When Zn substituting for Al complexed with an O monovacancy in sapphire (alumina) (charge +1) is calculated with r²SCAN (remark: such values missed their lab check, which had only other elements), the initial-state chemical shift of the aluminum 2p binding energy for one atom 2.4 Å from the centre of the defect, referenced to the perfect lattice is 0.55 eV, the initial-state chemical shift of the aluminum 2p binding energy for one atom 2.7 Å from the centre of the defect, referenced to the perfect lattice is 0.75 eV, the initial-state chemical shift of the aluminum 2p binding energy for one atom 2.9 Å from the centre of the defect, referenced to the perfect lattice is 0.71 eV and the initial-state chemical shift of the aluminum 2p binding energy for one atom 3.2 Å from the centre of the defect, referenced to the perfect lattice is 0.16 eV.